Within PBEsol, triclinic Ca7Mg2SN5 [P1] (short dopant–dopant distance) (remark: doubtful: the reference from which the result counts may be unsound) is found to have an energy change ΔE on forming the pair from isolated defects of 0.287 eV.